DFT results

Task: estimate the r2SCAN result for Co5Ni4CuAg2 (Cm, No. 8) (remark: doubtful: the cells may differ in a second way, such as a distortion that only some of them made, so their differences needn't come from the stated change).
Answer: mixing energy relative to Co5Ni4Cu3 and Co5Ni4Ag3 in the Cm structure 48.04 meV/atom